{"compound": "stishovite (SiO₂)", "space_group": "P4₂/mnm", "system": "neutral Oᵢ defect, 24-atom cell, Si-rich", "method": "SevenNet-l3i5 (machine-learned potential)", "formation energy [eV]": 8.14}
{"compound": "Li₃Au", "space_group": "Fm-3m", "method": "DFT (PBE)", "lattice constant a [Å]": 6.319, "observed": "a = 6.302 Å (Fe3Al type (D0_3))"}
{"compound": "PbS", "system": "ultrathin sheet", "method": "DFT (PBEsol)", "mean distance to the nearest neighbour [Å]": 2.772, "height between the outermost atoms [Å]": 2.422, "mean distance from S to its 4 nearest neighbours [Å]": 2.772}
{"compound": "PdNiGeSi", "system": "(100) film, about 8 Å thick (on the ordered crystal's own axes), with Ta for the outermost Ge", "method": "optB88-vdW", "density of states within about 0.2 eV of the Fermi level [states/eV per atom]": 0.508}
{"compound": "CuPt-ordered In₀.₅Ga₀.₅Sb(11-20) slab", "space_group": "R3m", "system": "4.5 Å film", "method": "PET-OMat-S (machine-learned potential)", "surface energy [J/m2]": 0.32}
{"compound": "CoRuSi₂", "system": "slab model of the (001) surface, about 9 Å thick, with Pd for the outermost Ru", "method": "DFT (PBEsol)", "density of states within about 0.2 eV of the Fermi level [states/eV per atom]": 0.638}
{"compound": "MoSeTe", "space_group": "P-3m1", "system": "ultrathin sheet, 2 layers", "method": "revTPSS", "electron affinity [eV]": 3.57}
{"compound": "ZnCdMgTe₃", "space_group": "Imm2", "method": "r2SCAN meta-GGA", "volume [Å³/atom]": 32.5}
{"compound": "BiSbSTe₂", "space_group": "R3m", "system": "ultrathin sheet, 1 layer", "method": "DFT-LDA", "remark": "doubtful", "electron affinity [eV]": 4.34}
{"compound": "ordered GaTe₀.₅Se₀.₅", "space_group": "Cm", "method": "PET-OMat-S (machine-learned potential)", "remark": "doubtful: it includes the strain energy of another functional's geometry", "formation energy [eV/atom]": -0.38}
{"compound": "Zr₂SrBaO₆", "space_group": "P4/mmm", "method": "SevenNet-0 (machine-learned potential)", "volume [Å³/atom]": 15.1}
{"compound": "AlGaAsSb", "space_group": "R3m", "system": "neutral v_Ga defect, 28-atom cell", "method": "PW91", "remark": "doubtful", "net spin moment of the cell [μB]": 0.000, "largest spin moment on one atom [μB]": 0.000}
{"compound": "TiSnPb₂O₆(1 0 0) slab", "space_group": "I4/m", "system": "8.5 Å film", "method": "LAK", "electron affinity [eV]": 3.99}
{"compound": "Ta₂HfV₂C₅(0 1 0) slab", "space_group": "Imm2", "system": "8.8 Å film", "method": "DFT (PBE)", "surface energy [J/m2]": 1.34}
{"compound": "CsBr", "space_group": "I4/mmm", "system": "Te_Br defect, under -1.5% of biaxial strain in the (001) plane, 1 in 16", "method": "DFT (PBE)", "substitution energy [eV]": 3.21}
{"compound": "TiV2MoO10", "space_group": "P4", "system": "Cl substituting for O (next to 1 Ti), 1 in 20", "method": "HSEsol", "remark": "doubtful: the moment doesn't fit the electron count, so bands are partly filled on this k-mesh", "calculated widest gap near the Fermi level [eV]": 1.896, "calculated gap between filled and empty levels [eV]": 0.000, "net spin moment of the cell [μB]": 0.500, "largest spin moment on one atom [μB]": 0.134}
{"compound": "LiSi2N3", "space_group": "Cmc21", "system": "(110) surface, 13.7 Å film", "method": "HSE06@PBE", "electron affinity [eV]": 1.35}
{"compound": "Zn₂CdS₃(1 0 0) slab", "space_group": "I-4m2", "system": "7.9 Å film", "method": "PBE+rVV10L", "remark": "doubtful: it includes the strain energy of another functional's geometry", "surface energy [J/m2]": 0.51}
{"compound": "MoVS2Se2", "space_group": "P3m1", "system": "neutral S-on-Se antisite (next to 3 Mo), 24-atom cell, from the pure elements", "method": "DFT (PBE)", "remark": "doubtful: it includes the strain energy of another functional's geometry", "formation energy [eV]": -0.43}
{"compound": "ordered SnSe₁.₇₅S₀.₂₅", "space_group": "P3m1", "system": "Sb_Se defect (site 3 of 3), 1 in 21", "method": "HSE06+D3(BJ)-ATM", "calculated gap between filled and empty levels [eV]": 0.482, "net spin moment of the cell [μB]": 1, "largest spin moment on one atom [μB]": 0.144}
{"compound": "beta-Y₂Si₂O₇(1 1 0) slab", "system": "16.3 Å film", "method": "HSE06@PBE", "electron affinity [eV]": 1.75}
{"compound": "ordered Ge₁.₅Si₁.₅N₄", "space_group": "C2", "method": "HSE06@PBE", "calculated band gap [eV]": 4.72}
{"compound": "zinc-blende FeN(1 1 0) slab", "system": "22.1 Å film", "method": "DFT (PBEsol)", "remark": "doubtful", "density of states within about 0.2 eV of the Fermi level [states/eV per atom]": 0.629}
{"compound": "GaP", "system": "(110) film, about 10 Å thick", "method": "HSE06@PBE", "calculated smallest direct gap [eV]": 2.369}
{"compound": "rock-salt CsCl", "space_group": "Fm-3m", "system": "(110) surface, 12.5 Å film", "method": "DFT (PBE)", "ionization potential [eV]": 5.44, "observed": "CsCl (Pm-3m): ionisation energy 7.71 eV (photoelectric threshold)"}
{"compound": "WSi₂", "system": "slab model of the (001) surface, about 8 Å thick, with Ge for the outermost Si", "method": "r2SCAN meta-GGA", "work function [eV]": 4.62}
{"compound": "NaIO₂F₂", "space_group": "Cmcm", "system": "Cd_Na defect, 1 in 4", "method": "r2SCAN meta-GGA", "largest spin moment on one atom [μB]": 0.242}
{"compound": "ordered Si₀.₁₂₅Ge₀.₈₇₅", "space_group": "Amm2", "system": "neutral v_Ge defect (site 4 of 5), 32-atom cell, Si-rich", "method": "rSCAN", "remark": "doubtful: it includes the strain energy of another functional's geometry", "formation energy [eV]": 3.07}
{"compound": "SnGeCSi5", "space_group": "Amm2", "method": "DFT (PBE)", "volume [Å³/atom]": 18.4}
{"compound": "rutile TiO2", "space_group": "P42/mnm", "system": "V substituting for Ti, 1 in 8", "method": "AM05", "remark": "doubtful", "net spin moment of the cell [μB]": 0.999}
{"compound": "B2 RhSc(1 1 0) slab", "system": "11.3 Å film", "method": "MACE-MPA-0 (machine-learned potential)", "surface energy [J/m2]": 1.51}
{"compound": "TiMo", "space_group": "Pm-3m", "method": "DFT (PBEsol)", "volume [Å³/atom]": 15.3}